Simulation summary

When Mg substitutional for Cu at the θ-CuAl₂ (211) twin boundary (one solute atom per 0.74 nm²) is calculated with GGA-PBEsol (remark: not checked against measurements; a lower, rearranged form isn't counted), the segregation energy from a substitutional site in bulk CuAl2 (negative if bound) (most stable site) is -0.66 eV.